Simulation summary

Y₆O₃N₂ in C2/m, #12, on the lattice of Sc6O3N2 by r2SCAN meta-GGA => DOS within ~0.4 eV of EF 0.278 states/eV per atom